DFT results

- As substituting for Si at the coincidence interface of tetragonal WSi2(110) with Si-terminated 3C-SiC(111), one solute atom per 0.71 nm², matched at 4:9 surface cells, rotated by 0.2°, SiC strained by -1.7% and -2.5%: GGA-PBEsol (remark: not checked against measurements; an idealized interface, with no sites tried inside the SiC) segregation energy from a substitutional site in bulk WSi2 (negative if bound) (most stable site) -1.23 eV
- P-for-Si substitution at the CSL interface of tetragonal WSi2(110) and TiN(111) (Ti-terminated), solute coverage 1 atom per 0.71 nm², 4:9 coincidence cell, 0.2° rotation, TiN strained 1.2% and 0.4%: r²SCAN (remark: not checked against measurements; an idealized interface, with no sites tried inside the TiN) segregation energy from a substitutional site in bulk WSi2 (negative if bound) (most stable site) -0.82 eV
- S substituting for Si at the (211) twin boundary in C11b WSi2, substitutional at a Si site 1.2 Å from the GB plane, one solute per 0.85 nm²: r²SCAN (remark: not checked against measurements) segregation energy from a substitutional site in bulk WSi2 (negative if bound) -1.40 eV
- Si on the W site at the coincidence interface between tetragonal WSi2(110) and Ta-terminated TaN(0001) in the WC structure, one antisite atom per 0.71 nm², 4:9 coincidence of surface cells, 0.2° rotation, TaN strained by 3.1% and 2.3%: r²SCAN (remark: not checked against measurements; an idealized interface, with no sites tried inside the TaN) segregation energy from a substitutional site in bulk WSi2 (negative if bound) (most stable site) -4.08 eV